Computed values

Task: estimate the DFT-r2SCAN result for SiPb [Iba2].
Answer: near-Fermi-level density of states (DOS, window half-width ≈ 0.2 eV) 0.258 states/eV per atom

Task: estimate the DFT-PBEsol result for Cs₂Na₃LiF₆ [C2].
Answer: lowest zone-center optical phonon frequency (negative if imaginary) 27.76 cm⁻¹, average high-frequency dielectric constant 2.218 and polarization-averaged long-wavelength refractive index 1.489

Task: estimate the r²SCAN+D3(BJ) result for TaPt₂SeS₄Te [Cm].
Answer: volume per atom 20.9 Å³ per atom

Task: estimate the DFT-PBEsol result for LuAuO₂ [R3̄m].
Answer: single-crystal elastic constant C33 324.1 GPa, single-crystal elastic constant C44 10.34 GPa and Poisson's ratio from the Hill-averaged bulk and shear moduli 0.390

Task: estimate the DFT-HSE06 result for VNbSiGe [Pmm2].
Answer: incompressibility 175 GPa

Q: What does MACE-MPA-0 (machine-learned potential) give for ordered ScIn₀.₅Ga₀.₅O₃ [P3̄m1] (-1% uniaxial strain parallel to [0001])?
A: The volume per atom is 12.5 Å³ per atom.

Q: What does DD-r²SCANH give for TlVBr6 [C2/m]?
A: The computed minimum vertical band gap is 1.222 eV.

Q: What does optB88-vdW give for CsClF6 [R-3] (-1.6% biaxial strain in the (0001) plane)?
A: The computed minimum vertical band gap is 3.229 eV.